DFT results

Within revPBE, MoW4N5 in P-6m2 (+3% uniaxial strain along [0001]) is found to have a density of states within about 0.2 eV of the Fermi level of 0.571 states/eV per atom.

Cu3Ni4Co3 in P3m1 (-3% biaxial strain in the (0001) plane) was studied in vdW-DF, where its density of states within about 0.2 eV of the Fermi level equals 0.882 states/eV per atom, its spin polarisation near the Fermi level equals -56.94 % and its largest spin moment on one atom equals 1.580 μB.

Cr4AlSnC2 in P-6m2 (+1.2% biaxial strain in the (0001) plane) was studied in PBE+D2, where its density of states within about 0.2 eV of the Fermi level equals 0.901 states/eV per atom, its spin polarisation near the Fermi level equals 9.47 % and its largest spin moment on one atom equals 0.578 μB.

Within WC, AuZn2 in I4/mmm is found to have a density of states within about 0.2 eV of the Fermi level of 0.253 states/eV per atom and a mean Fermi velocity of 11.96 10⁵ m/s.

Sn8CuAu in C222 (-2% uniaxial strain along [100]) was studied in optB88-vdW (remark: doubtful), where its density of states within about 0.2 eV of the Fermi level equals 0.488 states/eV per atom.

CdCaLi4Ge2 in R-3m was studied in DFT (PBEsol), where its density of states within about 0.2 eV of the Fermi level equals 0.206 states/eV per atom.

PbGe3 in R3m was studied in revPBE, where its density of states within about 0.2 eV of the Fermi level equals 0.136 states/eV per atom.

Within LAK, Zn4Ni3Cu in I4/mmm (+1.6% biaxial strain in the (001) plane) is found to have a density of states within about 0.2 eV of the Fermi level of 0.401 states/eV per atom.

A15 Cr3Si (+2% biaxial strain in the (110) plane, other dimensions held) was studied in DFT (r2SCAN), where its density of states within about 0.2 eV of the Fermi level equals 0.686 states/eV per atom, its energy relative to the unstrained cell equals 17.46 meV/atom and its mean in-plane stress, positive in tension equals 11.81 GPa.

Within DFT (PBEsol), WPb2 in P6222 (-2% biaxial strain in the (0001) plane) is found to have a density of states within about 0.2 eV of the Fermi level of 0.563 states/eV per atom, an energy relative to the unstrained cell of 8.305 meV/atom and a mean in-plane stress, positive in tension of -3.376 GPa.

Within DFT (PBEsol), ZrNbSr2O6 in P4/mmm is found to have a density of states within about 0.2 eV of the Fermi level of 0.211 states/eV per atom.

Within DFT (LDA), VHfN2 in P-6m2 is found to have a density of states within about 0.2 eV of the Fermi level of 0.432 states/eV per atom and a mean Fermi velocity of 3.336 10⁵ m/s.

Si4GeSn3 in Cm (-3% biaxial strain in the (001) plane) was studied in SCAN, where its density of states within about 0.2 eV of the Fermi level equals 0.139 states/eV per atom.

Within DFT (PBEsol), Mo3W2N5 in P-6m2 is found to have a density of states within about 0.2 eV of the Fermi level of 0.566 states/eV per atom.

Ti2PSn in P63/mmc (on the lattice of Ti2BSn) was studied in DFT (PBE), where its density of states within about 0.2 eV of the Fermi level equals 0.636 states/eV per atom.

Within DFT (PBEsol), NiPdTi2Si4 in Pm (+3.6% uniaxial strain along [001], other dimensions held) is found to have a density of states within about 0.2 eV of the Fermi level of 0.504 states/eV per atom, an energy relative to the unstrained cell of 9.322 meV/atom and a uniaxial stress, positive in tension of 5.806 GPa.